Simulation summary

DFT-PBEsol run on cubic copper (Cu) (space group No. 225), solute Bi on the (100) surface, unreconstructed, with the step along [011], on the vicinal (9 -1 1) surface with terraces 11.4 Å wide, one Bi per 7.6 Å of step, with Bi in place of a top-layer Cu atom in the terrace's middle finished: height above the unrelaxed terrace = 0.78 Å, shortest Bi-Cu distance = 2.70 Å
DFT-PBEsol run on cubic tungsten (W) (space group No. 229), adsorbed atomic F on the (110) surface, unreconstructed, with the step along [1-11], on the vicinal (5 4 -1) surface with terraces 11.6 Å wide, one F per 8.2 Å of step, with F in the terrace's middle, bonded to 1 W of the terrace finished: height above the unrelaxed terrace = 2.09 Å, shortest F-W distance = 1.89 Å